{"compound": "the gas-phase ion-pair formation e⁻ + ZrPhCl3 → ZrPhCl2⁺ (rearranged) + Cl⁻ + e⁻", "method": "B2GP-PLYP-D3(BJ)//ωB97X-D3(BJ)", "remark": "not checked against measurements", "thermodynamic threshold (T = 0 K) [eV]": 8.27}
{"compound": "uncovered (0001) face of ruthenium", "system": "C atom (in C5H4; bonded to H and 2 C, and to Ru of the surface; C-C 1.47 to 1.48 Å, C-surface Ru 2.10 Å; one of 2 alike) of the adsorbed product of the step C5H5* → C5H4* + H* (earlier: Cp is adsorbed alone), coverage 0.99 per nm²", "method": "r2SCAN ΔSCF on r2SCAN+rVV10 geometries", "remark": "not checked against measurements; the product may have lower forms", "core-level C 1s binding-energy shift (relative to C bonded to H and 2 C in gaseous CpH, 1.35 and 1.46 Å from its heavy neighbours, after adding the adsorbate-free surface's work function) [eV]": -1.64, "initial-state part of the C 1s shift (relative to C bonded to H and 2 C in gaseous CpH, 1.35 and 1.46 Å from its heavy neighbours, after adding the adsorbate-free surface's work function) [eV]": 1.55, "final-state (screening) part of the C 1s shift (relative to C bonded to H and 2 C in gaseous CpH, 1.35 and 1.46 Å from its heavy neighbours, after adding the adsorbate-free surface's work function) [eV]": -3.19}